First-principles data

Ce2NpO6 in P-3m1 by r2SCAN+U → Np–O nearest-neighbor distance 2.34 angstrom, Ce–O nearest-neighbor distance 2.35 angstrom
rhombohedral AlCr₈Nb₃ in R3m by r2SCAN → dNN(Cr–Cr) 2.41 angstrom, Nb–Cr nearest-neighbor distance 2.80 angstrom, Cr–Al nearest-neighbor distance 2.82 angstrom
Cs2Rb5O2Br3 in I4/mmm by r2SCAN+rVV10 → Cs–O nearest-neighbor distance 2.69 angstrom, Rb–O nearest-neighbor distance 2.72 angstrom, Rb–Br nearest-neighbor distance 3.57 angstrom
rhombohedral Co₈Sc₃Ge in R3m by r2SCAN → dNN(Co–Co) 2.39 angstrom, Co–Ge nearest-neighbor distance 2.76 angstrom, Sc–Co nearest-neighbor distance 2.76 angstrom
rhombohedral Ir₂Cs₃O₆ in R3̄ by r2SCAN → Ir–O nearest-neighbor distance 2.00 angstrom, Cs–O nearest-neighbor distance 2.93 angstrom
C10H24Br2GeP2 in C2/c by r2SCAN+rVV10 → C–H nearest-neighbor distance 1.09 angstrom, C–P nearest-neighbor distance 1.82 angstrom, Ge–P nearest-neighbor distance 2.46 angstrom, H–Br nearest-neighbor distance 2.70 angstrom
orthorhombic RuSbP in Pmn2₁ by r2SCAN → Ru–P nearest-neighbor distance 2.36 angstrom, Sb–P nearest-neighbor distance 2.58 angstrom
HgIn4Te2Se in P2/m by r2SCAN+rVV10 → In–Se nearest-neighbor distance 2.90 angstrom, Hg–In nearest-neighbor distance 2.93 angstrom, In–Te nearest-neighbor distance 3.10 angstrom
monoclinic SnPd₈Te₂ in C2/m by r2SCAN → Pd–Te nearest-neighbor distance 2.61 angstrom, Pd–Sn nearest-neighbor distance 2.73 angstrom
MgV6O5F19 in P1 by r2SCAN+U+rVV10 → V–O nearest-neighbor distance 1.60 angstrom, V–F nearest-neighbor distance 1.71 angstrom, Mg–F nearest-neighbor distance 1.95 angstrom
La3CuGe in C2/m by r2SCAN → dNN(Cu–Cu) 2.60 angstrom, La–Cu nearest-neighbor distance 2.85 angstrom, La–Ge nearest-neighbor distance 3.14 angstrom, dNN(La–La) 3.18 angstrom
Y6SnTe5 in C2/m by r2SCAN+rVV10 → Y–Sn nearest-neighbor distance 2.99 angstrom, Y–Te nearest-neighbor distance 3.08 angstrom
monoclinic MnGd₃I₃ in P2₁/m by r2SCAN+rVV10 → dNN(Mn–Mn) 2.69 angstrom, Gd–Mn nearest-neighbor distance 2.92 angstrom, Gd–I nearest-neighbor distance 3.14 angstrom
tetragonal AuPdRb₅O₂ in P4/mmm by r2SCAN+rVV10 → Pd–O nearest-neighbor distance 2.04 angstrom, Rb–O nearest-neighbor distance 2.65 angstrom, Rb–Au nearest-neighbor distance 3.85 angstrom
tetragonal praseodymium monoarsenide in P4/mmm by r2SCAN+rVV10 → Pr–As nearest-neighbor distance 3.20 angstrom
half-Heusler NiTiGe in F4̄3m by r2SCAN → Ni–Ge nearest-neighbor distance 2.43 angstrom, Ti–Ni nearest-neighbor distance 2.43 angstrom
hexagonal In₂Cs₃Br₉ in P6₃/mmc by r2SCAN+rVV10 → In–Br nearest-neighbor distance 2.59 angstrom, Cs–Br nearest-neighbor distance 3.83 angstrom
monoclinic AcLaTl₂Se₄ in P2/m by r2SCAN+rVV10 → La–Se nearest-neighbor distance 3.03 angstrom, Ac–Se nearest-neighbor distance 3.09 angstrom, Tl–Se nearest-neighbor distance 3.32 angstrom
tetragonal Mg₈Sb in I4/mmm by r2SCAN → dNN(Mg–Mg) 3.13 angstrom, Mg–Sb nearest-neighbor distance 3.17 angstrom
tetragonal CoFeLa₂Si₂ in P4̄m2 by r2SCAN → Co–Si nearest-neighbor distance 2.34 angstrom, Fe–Si nearest-neighbor distance 2.34 angstrom, La–Fe nearest-neighbor distance 3.03 angstrom
CeBr4 in P2/c by r2SCAN+rVV10 → Ce–Br nearest-neighbor distance 2.65 angstrom
orthorhombic MnCa₂BaSe₄ in Cmcm by r2SCAN+rVV10 → Mn–Se nearest-neighbor distance 2.47 angstrom, Ca–Se nearest-neighbor distance 2.89 angstrom, Ba–Se nearest-neighbor distance 3.29 angstrom
La2MnFeSi4 in Amm2 by r2SCAN → Fe–Si nearest-neighbor distance 2.40 angstrom, dNN(Si–Si) 2.40 angstrom, Mn–Si nearest-neighbor distance 2.41 angstrom, La–Si nearest-neighbor distance 3.19 angstrom
orthorhombic WTiZr in Imma by r2SCAN → dNN(W–W) 2.61 angstrom, Ti–W nearest-neighbor distance 2.70 angstrom, Zr–W nearest-neighbor distance 3.11 angstrom
tetragonal AuCuPd₆ in P4/mmm by r2SCAN → Pd–Cu nearest-neighbor distance 2.70 angstrom, dNN(Pd–Pd) 2.70 angstrom, Pd–Au nearest-neighbor distance 2.76 angstrom
Hf2RhAu in P4/mmm by r2SCAN → Hf–Rh nearest-neighbor distance 2.81 angstrom, Hf–Au nearest-neighbor distance 2.95 angstrom
hexagonal FrCmTe₂ in P6₃/mmc by r2SCAN+rVV10 → Cm–Te nearest-neighbor distance 3.16 angstrom, Fr–Te nearest-neighbor distance 3.85 angstrom
monoclinic Sc₄AsPS₂ in P2/m by r2SCAN → Sc–P nearest-neighbor distance 2.61 angstrom, Sc–S nearest-neighbor distance 2.65 angstrom, Sc–As nearest-neighbor distance 2.66 angstrom
rhombohedral OsNa₄H₆ in R3̄c by r2SCAN → Os–H nearest-neighbor distance 1.74 angstrom, Na–H nearest-neighbor distance 2.33 angstrom
triclinic C₄H₁₀DyN₃O₁₂ in P1̄ by r2SCAN+rVV10 → O–H nearest-neighbor distance 0.97 angstrom, N–H nearest-neighbor distance 1.03 angstrom, C–H nearest-neighbor distance 1.09 angstrom, O–N nearest-neighbor distance 1.23 angstrom, C–O nearest-neighbor distance 1.25 angstrom, Dy–O nearest-neighbor distance 2.24 angstrom
tetragonal Bi₃Ca₆O₂ in I4/mmm by r2SCAN+rVV10 → Ca–O nearest-neighbor distance 2.28 angstrom, Ca–Bi nearest-neighbor distance 3.24 angstrom
monoclinic dicesium carbonate in P2₁/c by r2SCAN → C–O nearest-neighbor distance 1.29 angstrom, Cs–O nearest-neighbor distance 3.02 angstrom